SiO2(101) (α-cristobalite, 4.9 single silanols/nm²), band of the bend of OH bonded to Si (mixed with the Si-O stretch of OH bonded to Si; the 2nd highest in wavenumber of 3 such; 4 modes per cell) at the reacting site after the step Hf-O-H* + ZrCl4 → Hf-O-ZrCl3* + HCl (earlier: HfCl4 binds at O-H and loses Cl as HCl, then H2O replaces the grafted group's Cl with OH, releasing HCl (three times)), computational cell 1.6 nm² in area by r2SCAN+rVV10 (remark: the product may have lower forms) → share of the named motion in the band 67 %